r2SCAN+rVV10 gives the reaction BCl3(g) + H* → BCl2* + HCl(g) (exchange with a surface group; the two bonds swap partners) at a surface Si atom on H-covered Si(001)-2×1 (2.36 nm² cell) a d(B–Si) at the TS (bond formed) of 2.16 angstrom, a d(Cl–H) at the TS (bond formed) of 1.57 angstrom, a d(Si–H) at the TS (bond cleaved) of 1.90 angstrom, a d(B–Cl) at the TS (bond cleaved) of 2.33 angstrom and a lower bound on the imaginary mode frequency at the first-order saddle point of 678 1/cm.